* ZrTaVSi6 in P2, monoclinic: SCAN+rVV10 (remark: doubtful: it includes the strain energy of another functional's geometry) formation enthalpy -0.43 eV atom⁻¹
* LiICl2 in P6_3/mmc, hexagonal: PBEsol formation enthalpy -1.06 eV atom⁻¹
* PbSi6C in P-42m, tetragonal: HSE06 (remark: doubtful: it includes the strain energy of another functional's geometry) formation enthalpy 0.43 eV atom⁻¹
* YAgO2 in P2/m, monoclinic: rMS-RPBEl formation enthalpy -2.06 eV atom⁻¹
* MoTaSnSe6 in P3m1, trigonal: optB88-vdW formation enthalpy -0.44 eV atom⁻¹
* MgHfIrZn in F-43m, cubic: PBEsol formation enthalpy -0.46 eV atom⁻¹
* AgMgBi in C2/m, monoclinic: HSE06 (remark: doubtful: it includes the strain energy of another functional's geometry) formation enthalpy -0.12 eV atom⁻¹
* Ba2MgO3 in Immm: mBEEF formation enthalpy -2.56 eV atom⁻¹